Computed values

BaSeO3 [P21/m] was studied in hybrid DFT (HSE06), where its electronic dielectric constant equals 3.08, its refr. index equals 1.76, its n<sub>max</sub> − n<sub>min</sub> equals 0.093, its normal-incidence reflectance below the band gap equals 0.075 and its electronic polarizability α<sub>e</sub> equals 8.55 Å³ per formula unit.
AlCrF<sub>6</sub> [R-3, No. 148] was studied in r²SCAN+U and HSE06, where its electronic dielectric constant equals 2.20, its ionic dielectric constant equals 2.85, its refr. index equals 1.48, its n<sub>max</sub> − n<sub>min</sub> equals 0.008, its normal-incidence reflectance below the band gap equals 0.038 and its electronic polarizability α<sub>e</sub> equals 6.12 Å³ per formula unit.
Within r²SCAN and HSE06, Ba<sub>5</sub>Gd<sub>8</sub>Zn<sub>4</sub>O<sub>21</sub> [I4/m, No. 87] is found to have an electronic dielectric constant of 4.06, an ionic dielectric constant of 16.4, a refr. index of 2.01, a n<sub>max</sub> − n<sub>min</sub> of 0.006, a normal-incidence reflectance below the band gap of 0.113 and an electronic polarizability α<sub>e</sub> of 67.1 Å³ per formula unit.
Within r²SCAN and HSE06, LiO<sub>3</sub> [Imm2, No. 44] is found to have an electronic dielectric constant of 2.86, an ionic dielectric constant of 4.76, a refr. index of 1.69, a n<sub>max</sub> − n<sub>min</sub> of 0.454, a normal-incidence reflectance below the band gap of 0.066 and an electronic polarizability α<sub>e</sub> of 3.55 Å³ per formula unit.
MgZnCoF<sub>6</sub> [P-31c, No. 163] was studied in r²SCAN+U and HSE06, where its electronic dielectric constant equals 2.22, its ionic dielectric constant equals 3.99, its refr. index equals 1.49, its n<sub>max</sub> − n<sub>min</sub> equals 0.045, its normal-incidence reflectance below the band gap equals 0.039 and its electronic polarizability α<sub>e</sub> equals 6.90 Å³ per formula unit.
Ba4GaTaO8 [Cmmm] was studied in hybrid DFT (HSE06), where its electronic dielectric constant equals 3.95, its refr. index equals 1.99, its n<sub>max</sub> − n<sub>min</sub> equals 0.011, its normal-incidence reflectance below the band gap equals 0.109 and its electronic polarizability α<sub>e</sub> equals 26.0 Å³ per formula unit.
AgB4O6F [C2] was studied in DFT (r2SCAN), where its electronic dielectric constant equals 2.51, its ionic dielectric constant equals 2.60, its refr. index equals 1.58, its n<sub>max</sub> − n<sub>min</sub> equals 0.161, its normal-incidence reflectance below the band gap equals 0.051 and its electronic polarizability α<sub>e</sub> equals 11.1 Å³ per formula unit.
CuAuS [Cmcm, No. 63] was studied in hybrid DFT (HSE06), where its electronic dielectric constant equals 7.93, its refr. index equals 2.82, its n<sub>max</sub> − n<sub>min</sub> equals 0.702, its normal-incidence reflectance below the band gap equals 0.226 and its electronic polarizability α<sub>e</sub> equals 10.3 Å³ per formula unit.